First-principles data

DFT-PBEsol gives O solute diffusion in the bcc Mo lattice (remark: the same calculation in r2SCAN missed its lab check; the saddle lies below the minimum in this method, so it's no true barrier) a diffusion activation energy Q, including any defect formation of -0.07 eV.
DFT-PBEsol gives Ga migration along the Σ9 (221)[1-10] symmetrical tilt grain boundary in fcc Al (remark: the same calculation in r2SCAN missed its lab check) a Q = E_f + E_m along [1-10] (E_f = 0 if no defect must form) of 0.77 eV, a Q = E_f + E_m along [11-4] (E_f = 0 if no defect must form) of 0.77 eV, an activation energy difference relative to bulk diffusion, along the easiest direction of -0.55 eV and a lowest grain-boundary diffusion activation energy relative to bulk, including the segregation energy of -0.71 eV.